Calculated properties

DFT-HSE06 predicts that a (11-20) film of In4P3As (~10 Å thick ({110} of the parent cubic lattice), outermost As replaced by N) has a calculated band gap of 1.5 eV.

SG4 predicts that substitutional Ga on the Si site (3-fold site) in Cu4Hf3Si4 [C2/m, #12] (1 out of 12) has a density of electronic states g(E) within roughly 0.4 eV on either side of the Fermi level of 0.381 states/eV per atom.

DFT-HSE06 predicts that Ag3Ti3Hf3HgMg2 [Cmm2, #35] has a calculated band gap of 0.0 eV.

r²SCAN-L predicts that Li2AlPt3Pd6 [C2/m] has a calculated band gap of 0.0 eV.

HSEsol gives the (101) surface of AuGaSe2 [P42/m] (13.2 Å film) an electron affinity χ of 3.6 eV.

DFT-r2SCAN predicts that Zr substituting for Hf in YHfB4 [P-3m1] (1 in 9) has a density of electronic states g(E) within roughly 0.4 eV on either side of the Fermi level of 0.215 states/eV per atom.

rev-vdW-DF2 predicts that a sheet of Ta5S8 [C2/m] (2 layers) (remark: doubtful) has a density of electronic states g(E) within roughly 0.2 eV on either side of the Fermi level of 0.301 states/eV per atom.

DFT-r2SCAN predicts that a neutral vacancy on the S sublattice (site 4 of 5) in Zn5MgS5Se [Cm, #8] (supercell size: 36 atoms) has a mean outward displacement of first-shell atoms from the defect site of -0.236 angstrom and a largest displacement of a host atom of 0.553 angstrom.

vdW-DF2 gives a neutral Nb interstitial in Ti2NbSi2C5 [P3m1, #156] (supercell size: 30 atoms, reference: pure elements) (remark: doubtful: it includes the strain energy of another functional's geometry) a defect formation energy of 0.9 eV.

r²SCAN+D4 predicts that AlSr [C2/m, #12] has a density of electronic states g(E) within roughly 0.4 eV on either side of the Fermi level of 0.619 states/eV per atom.

DFT-PBEsol gives PtCo7La2Si2 [C2/m, #12] a density of electronic states g(E) within roughly 0.4 eV on either side of the Fermi level of 1.180 states/eV per atom, a spin polarisation near the Fermi level of -43.12 %, a highest spin magnetic moment among all atomic sites of 0.850 Bohr magnetons and an enthalpy of mixing ΔH_mix from the Cmmm end members LaPt4Si and LaCo4Si of -44.16 meV/atom.

DFT-PBEsol gives the (11-20) face of NiTeS2 [R-3m, #166] (d_slab = 3.4 Å) a calculated band gap of 0.0 eV.

DFT-r2SCAN gives a neutral vacancy on the Sb sublattice (site 1 of 3) in Al5InP3Sb3 [P3m1, #156] (supercell size: 48 atoms) a highest spin magnetic moment among all atomic sites of 0.085 Bohr magnetons.

DFT-HSE06 predicts that Ta4V4FeCo3 [P422] has a V/N of 14 Å3/atom.

HISS gives substitutional Ru on the vanadium site in A15 trivanadium silicide (1 out of 24) a density of electronic states g(E) within roughly 0.4 eV on either side of the Fermi level of 0.710 states/eV per atom.

HISS gives the (001) face of Zn5Rh6B [Immm, #71] (d_slab = 12.2 Å) a vacuum work function of 4.6 eV.

DFT-PBEsol gives the (100) face of Ir4Ru [I4/m, #87] (d_slab = 6.0 Å) a calculated band gap of 0.0 eV.

DFT-PBEsol gives a neutral vacancy on the Au sublattice (next to 6 Ag and 6 Au) in AgAu2 [I41/amd, #141] (supercell size: 24 atoms) a density of electronic states g(E) within roughly 0.4 eV on either side of the Fermi level of 0.321 states/eV per atom.

DFT-HSE06 predicts that Mn substituting for Ca in Ca2SnO4 [Pbam] (1 in 8) has an energy of substitution of 2.7 eV.

DFT-PBEsol gives the (11-20) face of Ni4Pt2Co [R3m, #160] (d_slab = 3.9 Å) a density of electronic states g(E) within roughly 0.2 eV on either side of the Fermi level of 1.638 states/eV per atom, a spin polarisation near the Fermi level of -70.45 % and a highest spin magnetic moment among all atomic sites of 2.033 Bohr magnetons.

DFT-PBEsol gives the (001) face of AuCsTeSe2 [C2/c, #15] (d_slab = 14.5 Å) a surface energy of 0.1 J/m2.

optPBE-vdW gives substitutional Ga on the Al site (next to 3 C) in Al6C3N2 [R-3m, #166] (1 out of 24) an energy of substitution of 1.4 eV.

r²SCAN+SOC gives a neutral vacancy on the Nb sublattice in Zn3Au2Nb [P4/mmm, #123] (supercell size: 24 atoms) a density of electronic states g(E) within roughly 0.4 eV on either side of the Fermi level of 0.441 states/eV per atom.

CAM-B3LYP gives neutral S on the Se site in Ba3SSe2 [P-3m1, #164] (supercell size: 24 atoms) a calculated widest DOS gap near the Fermi level E_F of 5.817 eV and a calculated energy separation between the highest filled and lowest empty states of 5.817 eV.

r²SCAN+rVV10 predicts that a neutral vacancy on the Ge sublattice (site 6 of 6) in Sn2Ge6Se7Te [Pm, #6] (supercell size: 32 atoms, reference: pure elements) has a defect formation energy of 1.4 eV.

DFT-r2SCAN gives Ni3CoMn4 [Fmm2, #42] (remark: not the ground state; doubtful) a formation energy from the elements of 0.3 eV atom⁻¹.

DFT-r2SCAN predicts that the (10-11) face of Co6W7 [R-3m, #166] (d_slab = 4.1 Å) has a calculated band gap of 0.0 eV.

DFT-r2SCAN gives Au substituting for Ag in Sr3Pd7Ag2 [C2/m] (1 in 6) a density of electronic states g(E) within roughly 0.4 eV on either side of the Fermi level of 0.379 states/eV per atom.

DFT-HSE06 predicts that the (110) face of GeSiC [I41md, #109] (d_slab = 4.7 Å) has a calculated band gap of 1.1 eV.

optPBE-vdW gives substitutional Al on the Si site in RhScLaSi2 [I-4m2, #119] (1 out of 10) an energy of substitution of 0.8 eV.

SCAN+rVV10 gives the (100) face of SnBe2SiP4 [I-4, #82] (d_slab = 13.1 Å) (remark: doubtful: it includes the strain energy of another functional's geometry) a surface energy of 1.3 J/m2.

DFT-r2SCAN predicts that the (11-20) face of GaHf2C [R-3m, #166] (d_slab = 6.5 Å) has a vacuum work function of 3.3 eV.